First-principles data

cubic PbZrO3 (space group Pm-3m) by DFT (r2SCAN) => formation energy -2.65 eV per atom
monoclinic K₂Na₃AuO₄ (potassium sodium gold oxide) (space group C2/m, No. 12) by r²SCAN+rVV10 => formation energy -1.25 eV per atom
cubic Mn₄Ni₃As₄ (manganese nickel arsenide) (space group P-43m, No. 215) by DFT (r2SCAN) => formation energy -0.43 eV per atom
CsK2Zn3As3 (space group P-62m) by HSEsol => formation energy -0.52 eV per atom
cubic KHgCl₃ (potassium mercury chloride) (space group Pm-3m, No. 221) by HSEsol => formation energy -1.24 eV per atom [experimental value: KHgCl3 (phase not stated): formation enthalpy = -671.1 kJ/mol]
cubic K₃AlC₆ (potassium aluminum carbide) (space group Pm-3m, No. 221) by DFT (r2SCAN) => formation energy 0.26 eV per atom
BaMg2Sb2 (space group P-3m1) by r²SCAN+rVV10 => formation energy -0.96 eV per atom
orthorhombic Ta-V-Ga compound TaVGa (space group Cmcm, No. 63) by DFT (r2SCAN) => formation energy -0.28 eV per atom